Hf₀.₅Zr₀.₅O₂ (polar orthorhombic, No. 29) doped with Sr and W on 3.12% and 3.12% of the cation sites respectively, stress-free, one SQS (Hf₁₅Zr₁₅SrWO₆₄), homogeneous switching, polar layers become spacers and spacers become polar | HSE06 on r2SCAN+rVV10 geometries (remark: not checked against measurements) | polarization reversal barrier 42.9 meV per formula unit
clean TiN(100) slab, C atom (in C4H12HfN2; bonded to 3 H and N; C-N 1.46 Å; one of 3 alike) of the adsorbed product of the step Hf(NMe2)3* → Hf(NMe2)2* + NMe2* (earlier: Hf(NMe2)4 dissociates at its bond to NMe2), coverage 0.86 × 10¹⁴ cm⁻² | r2SCAN+rVV10 (remark: the program warned about the relaxation's electronic state; the product may have lower forms) | C-H bond length (min) 1.09 Å | longest C–H bond length 1.11 Å | height relative to the topmost heavy atom of the surface before adsorption 2.8 Å
the reactant complex of the gas-phase reaction MoH2Cp2 + Si(OCH3)(OSiH3)3 → MoH(CH3O)Cp2 + SiH(OSiH3)3, singlet; second reactant: a molecular model of a methoxy group; surface modeled: silica | r2SCAN-D4//ωB97X-D3(BJ) (remark: not checked against measurements) | enthalpy relative to the separated reactants at 298 K -27.0 kJ/mol
4H-SiC, aluminum substitutional on silicon paired with a boron substitutional on carbon, minimum-energy configuration at every charge state | HSE06 (remark: not checked against measurements) | hydrostatic strain-induced shift in formation energy for charge state q = 0 at ΔV/V = -1.5% 179 meV | hydrostatic strain-induced shift in formation energy for charge state q = 0 at ΔV/V = +1.5% -179 meV | ΔE_form (-2% biaxial strain, (001) plane, q = 0) 284 meV | ΔE_form (+2% biaxial strain, (001) plane, q = 0) -377 meV | formation enthalpy change of the defect in charge state 0 with uniaxial loading along [100] to -1% strain, preferred orientation 8 meV | formation enthalpy change of the defect in charge state 0 with uniaxial loading along [100] to +1% strain, preferred orientation -139 meV
clean MgO(100) slab, surface Mg atom (bonded to 5 O, and to Cl of the adsorbate; 0.1 Å above the adsorbate-free surface's top heavy atom; one of 3 alike) beside intact adsorbed SiHCl3, coverage 0.71 × 10¹⁴ cm⁻² | r2SCAN ΔSCF on r2SCAN+rVV10 geometries (remark: its lab check passed, but had no case like this; a bond of the surface opens) | ΔBE(Mg 2p3/2) vs. the substrate peak 0.76 eV | Mg 2p3/2 initial-state shift vs. the substrate line 0.60 eV | Mg 2p3/2 core-level shift from the substrate line (final-state part only) 0.16 eV
reaction Pt(CH3)3(Cp)* → Pt(CH2)(CH3)2(Cp)* + H* on Si-terminated PtSi(011) (axes b < a < c) precovered with 5.7 I per nm², cell cross-section 1.58 nm^2 | optB88-vdW//rev-vdW-DF2 (remark: the same calculation in rev-vdW-DF2 missed its lab check on clean surfaces' barriers) | TS energy vs. gas-phase reactant 1.85 eV
clean (0001) face of Al₂O₃ in the alpha phase, C atom (bonded to 2 C and 2 Co) of intact adsorbed dicobalt hexacarbonyl tert-butylacetylene, coverage 0.73 × 10¹⁴ cm⁻² | r2SCAN ΔSCF on r2SCAN+rVV10 geometries (remark: not checked against measurements; a bond of the surface opens) | core-level C 1s binding-energy shift (relative to C bonded to 2 C and 2 Co in gaseous CCTBA) -0.17 eV | initial-state part of the C 1s shift (relative to C bonded to 2 C and 2 Co in gaseous CCTBA) 0.79 eV | final-state (screening) part of the C 1s shift (relative to C bonded to 2 C and 2 Co in gaseous CCTBA) -0.96 eV
AuAl₂ (space group Fm3̄m), free-standing (100) slab, 2.9 nm thick,, 19 atomic layers thick, Al-terminated top and bottom, current in the [011] direction at 300 K | RPBE on rescaled r2SCAN geometries (remark: not checked against measurements) | Sharvin conductance per unit width 27.9 G₀/nm | area-normalized ballistic conductance 0.733 ×10¹⁵ S/m² | ballistic G/A as a fraction of the bulk value 1.05 | conductivity normalised by its bulk value at the same constant τ 0.869
monoclinic HfO₂(001) sandwiched between TaN(001) electrodes, added Al atom (bonded to 1 O at 1.81 Å and 3 N at 1.84 to 1.93 Å; 0.3 Å outside the electrode's outer plane) at Al on Ta's site (0.3 Å outside the electrode's outer plane) in a stack | LAK ΔSCF on r2SCAN geometries (remark: atoms' shifts narrowly missed their lab check; one small model of the interface; the stack has a lower, rebuilt form; includes a wider rearrangement of the stack; the oxide's binding energies are probably too high) | Al 2p core-electron binding energy (CEBE) from the Fermi level, with one-line calibration to experiment 74.23 eV
CH3NCH2 adsorbed on Si-terminated Mo3Si(110) precovered with 17.7 Si per nm², 1.35 nm² cell | optB88-vdW//rev-vdW-DF2 (remark: the same calculation in rev-vdW-DF2 missed its lab check on clean surfaces; the search may have missed a lower arrangement of the layer) | adsorption energy E_ads (negative = bound) -2.06 eV | ΔE_ads relative to the clean surface (positive = weaker adsorption) -0.39 eV
NiSi2, open step along [11-2] on the (111) surface, fluorite structure, unreconstructed, terrace ending in a whole Si-Ni-Si layer, one layer high, from the vicinal (597) surface with terraces 13.3 Å wide, lowest-energy edge termination in PBEsol at midway chemical potentials, whose least coordinated atom is Si with 5 neighbours, stoichiometric, for the Si atom with 8 neighbours within 2.80 Å | PBEsol | displacement Δz from the ideal bulk site along the outward normal of the vicinal surface 0.20 Å | mean bond strain with respect to the bulk crystal 1.5 %
reaction Ir(Me-amd)(CO)2* + O* → Ir(CH3NC(CH3)NCH2)(CO)2* + OH* on Ir(111) precovered with 7.4 O per nm², 1.61 nm² cell, Me-amd: N,N'-dimethylacetamidinate | rev-vdW-DF2 | dTS(C-H), breaking bond 1.38 Å | length of the forming H-O bond in the transition state 1.24 Å | magnitude of the imaginary frequency at the transition state in the rigid-slab approximation 1415 1/cm | Bader charge on the adsorbate in the transition state (net) -0.22 e | zero-point energy correction to the forward activation energy -0.23 eV
α-cristobalite SiO₂(101) slab with single (Q3) silanols at a coverage of 4.9 nm⁻², surface O atom (bonded to H and Si, and to La of the adsorbate; 0.2 Å below the adsorbate-free surface's top heavy atom) beside the adsorbed product of the step O-La(C5H5)2* + O3 → O-La(C5H5)(C5H5O3)* (earlier: LaCp3 binds at O-H and loses Cp as CpH), coverage 0.61 × 10¹⁴ cm⁻² | r2SCAN+rVV10 (remark: the product may have lower forms) | length of the O–H bond 1.02 Å | length of the O–Si bond 1.64 Å | substrate–adsorbate bond distance d(O–La) 2.64 Å
polar orthorhombic (Pca21) Hf0.5Zr0.5O2 with Ba on 3.12% of the cation sites and compensating vacancies on 1.56% of the O sites, clamped to the polar phase's (001) plane at -2% biaxial strain, in its own lowest orientation, one quasi-random Zr16Hf15BaO63 cell | r2SCAN (remark: not checked against measurements) | theoretical band gap (counting any defect levels) 4.37 eV
breakdown of Ru(CO)₅* into Ru(CO)₄* and CO* on an Ru(0001) surface carrying a preadsorbed O layer of 5.0 atoms per nm², cell cross-section 1.59 nm^2 | harmonic transition-state theory on optB88-vdW//rev-vdW-DF2 (remark: the same calculation in rev-vdW-DF2 missed its lab check on clean surfaces' barriers; a ligand is bound by another atom than usual; an adsorbed state may be short-lived; may be too fast, as any rise to the separated fragments isn't counted) | log10 of the rate constant of the forward reaction in s⁻¹ at 200 °C 12.7 | log10 of the rate constant of the forward reaction in s⁻¹ at 300 °C 12.6 | log10 of the rate constant of the forward reaction in s⁻¹ at 400 °C 12.6
reaction Ni(tmeda)(C2H5)Cl* → Ni(tmeda)Cl* + C2H5* on Ni(111), tmeda: tetramethylethylenediamine | harmonic transition-state theory on rev-vdW-DF2 (remark: this method missed its lab check on barriers; the barrier may be too low, as DFT didn't follow the whole path) | log10 of the rate constant of the forward reaction in s⁻¹ at 200 °C 10.8 | log10 of the rate constant of the forward reaction in s⁻¹ at 300 °C 11.1 | log10 of the rate constant of the forward reaction in s⁻¹ at 400 °C 11.3 | base-10 logarithm of the per-site reverse rate constant in s⁻¹ at 300 °C and unit coverages 4.5
oxidation by aqueous H₂O₂ of the Si–Si bond in silicon modeled as a SiH(SiH₃)₂–SiH₃ cluster, 4 extra explicit H2O, [etchant] = 1 M, one-step oxidation, not the lowest path found | LC-ωPBE-D3(BJ)/SMD//B3LYP-D4 (remark: this method missed its lab check) | largest free energy barrier at 25 °C measured from the reactants or any preceding minimum 157.7 kJ/mol
a 6-atom Sn cluster on Mo(110), with half a layer of O in threefold hollows (2×1), lowest heaped or upright form | r2SCAN+rVV10 | smallest Sn-Sn separation within the cluster 2.90 Å | minimum distance to surface O atoms 2.32 Å | net atomic charge summed over the cluster, Bader method 1.37 e | net Hirshfeld spin moment of the cluster 0.0 Bohr magnetons | E_adh, frozen free-cluster reference (positive = bound) 10.27 eV
zinc-blende SiGe (space group F-43m), interstitial W, an ordered alloy, charge +1, spin 1/2, about C3v symmetry | r2SCAN on HSE06 geometries (remark: sensitive to the k-mesh) | combined contribution of all germanium atoms to the net spin magnetisation 0.47 electrons | combined contribution of all silicon atoms to the net spin magnetisation 0.24 electrons | combined contribution of all tungsten atoms to the net spin magnetisation 0.29 electrons
HF-induced splitting of Sc(OH)F(H₂O)-NHSc(OH)₂(H₂O) (ScN model cluster) at its Sc–N bond with H₃O⁺ as co-reactant under aqueous conditions, route starting with metal binding of the new group, in 1 M pre-associated etchant with 3 extra explicit solvent waters | ωB97M-V/SMD//B3LYP-D4 (remark: this method missed its lab check; includes the metal's uptake of water; the metal may hold too few waters; forms with a further bridge, which can be much lower, were left out) | E_elec(RC) rel. to isolated reactants -260.2 kJ/mol | ΔE‡_el (separated reactants → TS1, Sc-F bond formation) -239.4 kJ/mol | electronic energy, with respect to the isolated reactants, of the intermediate with the bond unbroken and a new group other than H2O bound to the metal centre -294.9 kJ/mol | electronic energy of the second transition state (Sc–N bond breaking with hydrogen transfer) with respect to the isolated reactants -231.8 kJ/mol | electronic energy of the product complex relative to the isolated reactants -358.5 kJ/mol
amorphous In-Ga-Zn-O (In:Ga:Zn = 1:1:4), In atom (bonded to 4 O at 2.01 to 2.17 Å), quenched structure 6, no defects | HSE06 on r2SCAN geometries (remark: such values missed their lab check, which had only other elements; a learned potential made the glass) | QCC C_Q for In-115 297 MHz
pristine tetragonal W₂N (001), isostructural with β-Mo₂N, ordered monolayer of the thiol C8H18S (R-SH → RS* + ½ H2, R = octyl), 5.46 molecules/nm², 1 per cell | optB88-vdW on rev-vdW-DF2 geometries (remark: not checked against measurements; the uncoated surface has a lower, rebuilt form) | per-molecule reaction energy ΔEr (from the uncoated surface and gaseous reactant, ΔEr < 0 favorable) -3.11 eV
bare (100)-oriented copper surface, Hf atom (bonded to 3 N and 5 C) of intact adsorbed HfCp(NMe2)3, coverage 0.99 × 10¹⁴ cm⁻² | PBEsol ΔSCF on r2SCAN+rVV10 geometries (remark: not checked against measurements; less sure for a transition metal in a compound) | core-level Hf 4f7/2 binding-energy shift (relative to Hf bonded to 3 N and 5 C in gaseous HfCp(NMe2)3, after adding the adsorbate-free surface's work function) 0.58 eV
hydroxylated monoclinic HfO2(-111), with 2.3 terminal OH and 2.3 bridging OH per nm², surface Hf atom (bonded to 6 O, and to O of the adsorbate; 1.8 Å below the adsorbate-free surface's top heavy atom) beside intact adsorbed SiMe3(OH), coverage 0.76 per nm² | HSE06 ΔSCF on r2SCAN+rVV10 geometries (remark: its lab check passed, but had no case like this; less sure for a transition metal in a compound) | ΔBE(Hf 4f7/2) vs. the substrate peak 0.21 eV
clean Ge(100)-p(2×2) with buckled dimers, band of the C-C stretch of CH3 bonded to C (mixed with the rock of CH3 bonded to N; the highest in wavenumber of 3 such; one mode per cell) at the reacting site after the step Hf(NEtMe)4 → Hf(NEtMe)3* + NEtMe*, supercell cross-section 1.3 nm² | r2SCAN+rVV10 (remark: not checked against measurements; the product may have lower forms) | infrared band strength per cell for out-of-plane polarisation 0.3 km/mol
second intermediate in the aqueous cleavage of the Si-O bond of Si(OH)F2-OH by water (helped by H3PO4), 3 further explicit waters, etchant at 1 mol/L, associative path; at this point: adduct | ωB97M-V/SMD//B3LYP-D4 (remark: a structure keeps a stray imaginary mode) | Wiberg bond index (WBI) for the Si-O bond to the departing group 0.73 | intrinsic atomic orbital (IAO) charge on the Si center 1.96 e | intrinsic atomic orbital (IAO) charge of the departing oxygen -0.92 e
aqueous cleavage of the Si-O bond of Si(OH)2-O in the ring Si(OH)2O(SiH2O)4 (a cluster model of SiO2) by OH⁻ with N(CH3)4⁺, associative mechanism, 3 additional explicit waters, preformed etchant complex at 1 mol/L | ωB97M-V/SMD//B3LYP-D4 (remark: this method missed its lab check) | ΔG of the reactant complex vs. separated reactants (25 °C) -36.4 kJ/mol | Gibbs energy of activation for TS1 measured from the separated reactants (Si-O formation and H transfer, 25 °C) 28.3 kJ/mol | free energy ΔG of the reaction intermediate referenced to infinitely separated reactants (adduct, 25 °C) -17.2 kJ/mol | Gibbs free energy change ΔG on going from the separated reactants to the second TS (Si–O scission) at 25 °C 7.3 kJ/mol | ΔG of the product complex vs. separated reactants (25 °C) -32.6 kJ/mol
amorphous In-Zn mixed oxide with a molar In-to-Zn ratio of 1:3, Zn atom (bonded to 4 O; 1.95 Å from the defect) at an O vacancy (charge +2; the missing O was bonded to 1 In and 4 Zn; nearest metals Zn at 2.0 Å, Zn at 2.1 Å, Zn at 2.3 Å, In at 2.4 Å and Zn at 3.0 Å) | LAK on r2SCAN geometries (remark: such values missed their lab check; a learned potential made the glass; includes a lasting rearrangement of the glass) | ⁶⁷Zn C_Q -21.0 MHz
threefold As with two Ga and one As neighbour, carrying a dangling bond, near the interface of Al₂O₃ on As-terminated GaAs(001), 1.2 Å into the GaAs from interface 1, the upper As-terminated (001) face of GaAs against Al2O3, total charge 0, reaction: As• + HF → As-F + H | HSE06 (remark: one path at one site in one model; the dangling bond's spin starts on another atom; the released atom ends up bonded, not free; an end point may not be fully relaxed; more than one step, with one saddle converged; the path dips below its start; not checked against measurements) | forward reaction barrier 2.10 eV
amorphous In-Ga-Zn-O (In:Ga:Zn = 3:2:1), In atom (bonded to 6 O; 2.68 Å from the defect) at interstitial H (charge -1; as a hydroxyl; nearest metals Ga at 2.3 Å, Zn at 2.6 Å, In at 2.7 Å, Ga at 2.7 Å and Ga at 3.0 Å) | HSE06 on r2SCAN geometries (remark: such values missed their lab check, which had only other elements; a learned potential made the glass; it may ionize in a larger cell; metals trap two of the electrons, and in HSE06 such forms are almost never as stable as charge +1) | QCC C_Q for In-115 167 MHz
HfZrO₄ (space group Pc), oxygen vacancy paired with a zirconium vacancy, O site, 2 Hf + 1 Zr neighbours at a mean 2.11 Å, net moment 1 μB at charge +1 and 0 μB at charge 0, metastable form at charge 0 | HSE06 (remark: such values missed their lab check) | emission linewidth at 0 K for electron capture by the +1 charge state 0.62 eV
Pb₂ZrTiO₆ (space group R3m), palladium substitutional on titanium, atoms exchanged with reservoirs of the pure elements | rev-vdW-DF2 with HSE06 band edges (remark: not checked against measurements) | defect formation energy E^f for a mid-gap Fermi level 8.53 eV | defect charge state q (EF at midgap) 0.00 e